DFT results

[HSE06 ΔSCF on r²SCAN+rVV10 geometries] (101)-oriented α-cristobalite SiO2 with a single-silanol surface concentration of 4.9 × 10¹⁴ cm⁻², C atom (in CHMnO2; bonded to H and 2 O) of the adsorbed product of the step O-Mn(EtCp)* + HCOOH → O-Mn(O2CH)* + EtCpH (earlier: Mn(EtCp)2 binds at O-H and loses EtCp as EtCpH), adsorption density 0.61 nm⁻² (remark: not checked against measurements; the product may have lower forms; less sure, as electrons probably drifted into a level that the hole pulls down): C 1s binding energy shift vs. gaseous HCOOH (reference C bonded to H and 2 O) = -1.24 eV
[r²SCAN ΔSCF on r²SCAN+rVV10 geometries] clean (10-10) surface of β-Si3N4, C atom (in C6H17HfN3; bonded to 3 H and N; 3.3 Å above the adsorbate-free surface's top heavy atom; one of 2 alike) of reacted Hf(NMe2)4 (split into C6H17HfN3 (on N and Si), H (on N) and C2H6N (on Si)), adsorption density 0.76 nm⁻² (remark: not checked against measurements; other products may be lower): C 1s CLS referenced to C bonded to 3 H and N in free Hf(NMe2)4, average of 8 like atoms = 0.65 eV, initial-state part of the C 1s shift relative to C bonded to 3 H and N in gaseous Hf(NMe2)4, a mean over 8 such atoms = 1.62 eV, screening contribution to the C 1s CLS relative to gas-phase TDMAHf (C bonded to 3 H and N, averaged over 8 such atoms) = -0.97 eV
[HSE06 ΔSCF on r²SCAN+rVV10 geometries] monoclinic HfO2(-111) hydroxylated to 2.3 bridged and 2.3 terminal OH groups/nm², C atom (in C8H13HfO; bonded to 3 C and Hf) of the adsorbed product of the step O-H* + Hf(MeCp)2Me(OMe) → O-Hf(MeCp)Me(OMe)* + MeCpH, adsorption density 0.76 nm⁻² (remark: not checked against measurements; the product may have lower forms): core-level C 1s binding-energy shift (relative to C bonded to 3 C and Hf in gaseous Hf(MeCp)2Me(OMe)) = -0.17 eV